Computed values

| Compound | Space group | System | Functional | Remark | Result |
|---|---|---|---|---|---|
| TiSn₃O₈ (titanium tin oxide) | Immm | Ti vacancy (V_Ti) | r2SCAN with HSE06 band edges | further charges may be stable | PL band width W(300 K) for electron capture by the -3 state 0.58 eV |
| Mg14CdZnO16 | Pmmm | (010) surface, ending in Mg3CdO4 over Mg4O4, from the bulk band edges | DFT-HSE06 | - | electron affinity χ 0.21 eV |
| CdₓMg₁₋ₓSe (x = 0.114) | P6₃mc | chemically disordered alloy | r2SCAN+rVV10 | - | volume per atom 26.3 Å³/atom |
| YbAuIn intermetallic | P6̄2m | Mn in dilute solid solution | DFT-r2SCAN | it replaces Au | E_sol at the solubility limit 0.13 eV; solute relaxation volume -0.6 Å³ per solute atom; impurity moment μ_imp 3.8 μB |
| half-Heusler LaPdBi | - | Bi vacancy (V_Bi) | DFT-HSE06 | - | donor level (+/0) above E_v 0.46 eV; donor level (+/0) below E_c 0.01 eV |
| Sr₂BiV₃O₁₁ (strontium bismuth vanadium oxide) | P1̄ | (100)-oriented surface, terminated by half a layer of O over O, half a layer of O and V, from the bulk band edges | DFT-r2SCAN | - | VBM depth below vacuum 7.39 eV |
| MgSnO3 | R3c | interstitial Sn | r2SCAN with HSE06 band edges | further charges may be stable | number of singly occupied orbitals in the +4 charge state 0.00; number of singly occupied orbitals in the +3 charge state 1 |
| GdVₓAl₁₋ₓO₃ (x = 0.375) | Pnma | chemically disordered alloy | r2SCAN+U | - | volume per atom 10.8 Å³/atom |
| Y₂IrAgC (yttrium iridium silver carbide) | P4/mmm | (001)-oriented surface, terminated by Y₂C over IrAg | DFT-r2SCAN | - | vacuum work function 3.34 eV |
| theta-Al2O3 | C2/m | Mg on Al's site next to a vacancy of O | DFT-HSE06 | shallow levels aren't counted | highest stable charge state 1 e; most negative stable charge state -1 e |
| DyP (dysprosium phosphide) | Fm3̄m | (110)-oriented surface, terminated by DyP over DyP | DFT-r2SCAN | - | out-of-plane displacement of outer dysprosium atoms (positive away from the slab centre) -0.19 Å; out-of-plane displacement of outer phosphorus atoms (positive away from the slab centre) 0.03 Å |
| FeNbF₆ (iron niobium fluoride) | P1̄ | (011̄)-oriented surface, terminated by F over 2 F, from the bulk band edges | DFT-HSE06 | - | VBM depth below vacuum 6.25 eV |